1. initially clean Si(100)-p(2×2) with buckled dimers after adsorption of 13.5 H atoms per nm², 1.18 nm² cell: r2SCAN+rVV10 (remark: a rebuilt layer, which a real surface needn't reach; from a provisional projection) mean H-Si ICOHP (added H bonded to 1 Si) -6.08 eV, mean H-Si bond order ICOBI (added H bonded to 1 Si) 0.94